Computed values

When trigonal Mg2CdZnO4 (magnesium cadmium zinc oxide) [#156] is calculated with DFT (PBE), the formation energy is -1.91 eV per atom.
We ran DFT (r2SCAN) on a neutral N vacancy (next to 2 Ti and 4 Zr) in cubic ordered Zr0.75Ti0.25N [#221] (32-atom host supercell) and found that its electronic DOS in a window of about ±0.4 eV centered on the Fermi energy is 0.395 states/eV per atom.
We ran DFT (PBE) on α-gallia and found that its crystallographic density Dx is 6.160 g/cm3, its avg. NN distance rNN is 1.955 angstrom, its cell parameter a is 5.066 angstrom, its c-axis lattice parameter is 13.64 angstrom and its average distance between Ga and its 6 nearest neighbours is 2.032 angstrom. Experiment gives it a density of 6.44 g/cm³ (α, X-ray density) and a = 4.982, c = 13.433 Å (α (corundum)).
When a slab cut parallel to the (11-20) plane of Co-Fe compound CoFe (approximately 9 Å thick, with Ti on the outermost Fe sites) is calculated with r2SCAN+rVV10 (remark: doubtful: the cells may differ in a second way, such as a distortion that only some of them made, so their differences needn't come from the stated change), the electronic DOS in a window of about ±0.2 eV centered on the Fermi energy is 0.744 states/eV per atom, the near-EF spin polarization is -47.68 % and the maximum local spin moment is 2.951 μ_B.
When the zinc-blende Si0.5Ge0.5(110) surface (H-terminated 4.0 Å slab) is calculated with PW91, the calculated band-gap energy is 2.26 eV. When Si0.5Ge0.5 (alloy, amorphous) is measured, the optical gap is 1.43 eV (film, hydrogenated a-Si,Ge:H, about 50 at.% Ge, magnetron sputtered, Tauc plot).
We ran DFT (r2SCAN) on a nanosheet of orthorhombic BN (boron nitride) [#42] (2-layer) and found that its E_vac − E_VBM is 5.97 eV.
We ran PW91 on orthorhombic SbTe4V [#31] and found that its electronic DOS in a window of about ±0.4 eV centered on the Fermi energy is 0.698 states/eV per atom.
When HfWC [P3m1] is calculated with SevenNet-0 (machine-learned potential) (remark: without LO-TO splitting), the top zone-centre optical mode is 528 cm^-1.